Calculated properties

isolated GaN(0001) slab of 7 cation planes built from the P6_3mc wurtzite phase, no adsorbates by r²SCAN+rVV10 (remark: not checked against measurements; includes the effect of the field from its faces' net charge) => excess stress per face along the cell's 3.19 Å edge (positive if tensile) -2.79 N/m, excess stress per face perpendicular to the cell's 3.19 Å edge (positive if tensile) -2.76 N/m, magnitude of the shear excess stress per face along the cell's 3.19 Å edge 0.03 N/m